Q: What does rev-vdW-DF2 give for Mo(CH2CHCH2)2* + H* → Mo(CH2CHCH2)* + CH3CHCH2* on Mo(110) (remark: this method puts whole depositions too far uphill)?
A: The reaction energy relative to isolated adsorbed species, without coadsorbate interactions is 0.99 eV.

Q: What does r2SCAN+rVV10 give for the reaction [C5H7O2]* + Ru(PhEt)(Et-chd) → [C5H7O2]Ru(PhEt)* + Et-chd (Ru(PhEt)(Et-chd) = (1-ethyl-1,4-cyclohexadiene)(ethylbenzene)ruthenium) at a full inhibitor layer of acetylacetone (enol) (bound by Hacac → C5H7O2* + ½ H2; 2.5 per nm²), less one molecule per cell, on clean Ru(0001) (1.57 nm² cell) (remark: not checked against measurements; other bonds change too)?
A: The reaction energy from the separated reactants to the separated products is -0.87 eV.

Task: estimate the HSE06-D3(BJ)//r2SCAN+rVV10 result for the reaction O-[C3H9Si]* + Hf(NEtMe)4 → O-Hf(NEtMe)3* + [C3H9Si]NEtMe (Hf(NEtMe)4 = tetrakis(ethylmethylamido)hafnium) at a full inhibitor layer of (dimethylamino)trimethylsilane (bound by SiMe3(NMe2) + H* → SiC3H9* + C2H7N; 2.8 per nm²), less one molecule per cell, on amorphous SiO2 with 4.1 OH per nm² (1.45 nm² cell) (remark: not checked against measurements; one patch of a glass that a learned potential made; other bonds change too; the slab has a lower form).
Answer: reaction energy from the separated reactants to the separated products -2.02 eV

Q: What does rev-vdW-DF2//r2SCAN+rVV10 give for the reaction SiH3* → SiH2* + H* (decomposition of an adsorbed fragment; the group's H moves to a surface Si atom that is three or more bonds from its site, and its Si atom bonds to a surface Si atom that is two bonds from its site) at the two atoms of one dimer (Si-SiH3 and Si-H) on otherwise clean Si(001)-2×1 under −3.0% in-plane strain (2.22 nm² cell) (remark: not checked against measurements)?
A: The ΔEr to the product at the lowest-energy site found is -0.81 eV.

Task: estimate the r2SCAN+rVV10//rev-vdW-DF2 result for splitting of Al(CH3)ClF* into AlClF* + CH3* on the mixed aluminum/iridium-terminated IrAl(110) surface (remark: this method puts whole depositions too far uphill).
Answer: reaction energy relative to isolated adsorbed species, without coadsorbate interactions -0.13 eV

Q: What does RPBE//rev-vdW-DF2 give for the surface reaction CH3C(CH2)CH2(ads) → tmm(ads) + H(ads) on Cu(111) (tmm: trimethylenemethane) (remark: not checked against measurements)?
A: The reaction energy relative to isolated adsorbed species, without coadsorbate interactions is 0.57 eV.

Task: estimate the RPBE//rev-vdW-DF2 result for Rh(CH2CHCH2)2* + O* → Rh(CH2CHCH2)(CH2CHCH)* + OH* on Rh(111) (remark: this method puts whole depositions too far uphill).
Answer: reaction energy relative to isolated adsorbed species, without coadsorbate interactions -0.05 eV